We ran r²SCAN on NaSr2Pb2B3N6 (Fmmm, no. 69) (remark: doubtful: the cell and its end members may not have kept one structure) and found that its alloy formation enthalpy from the Im-3m parent compounds NaSr4B3N6 and NaPb4B3N6 is -10.24 meV per atom.